DFT results

[HSE06 without dispersion (on r²SCAN+rVV10's structures)] cyclododecasulfur (elemental sulfur), scheme: MBD, parts: molecules: lattice energy in HSE06 without a dispersion term = -21.2 kJ/mol